Simulation summary

Task: estimate the r²SCAN result for the (001) face of Y₂IrSi [Amm2].
Answer: specific surface energy 1.04 J/m²

Task: estimate the r²SCAN result for the (101) face of MnCr₂O₆ [P4₂/mnm].
Answer: specific surface energy 1.06 J/m²

Task: estimate the r2SCAN+rVV10 result for the (0001) surface of KNbTe2 [P63/mmc].
Answer: specific surface energy 0.56 J/m²

Q: What does r²SCAN give for the (111) face of Ba₃Au(PF₆)₈ [Fmm2] (remark: perhaps lowered by a distortion)?
A: The specific surface energy is 0.18 J/m².

Q: What does r²SCAN give for the (110) surface of Hg3ZnS4 [I-42m]?
A: The specific surface energy is 0.31 J/m².

Task: estimate the GGA-PBEsol result for the (202̄3) face of PtReN₂ [P6₃/mmc].
Answer: specific surface energy 2.72 J/m²

Task: estimate the r²SCAN result for the (21-30) surface of NaLu6Pt7 [R-3].
Answer: specific surface energy 1.26 J/m²

Task: estimate the r2SCAN+D4 result for the (0001) face of r-boron nitride.
Answer: specific surface energy 0.17 J/m²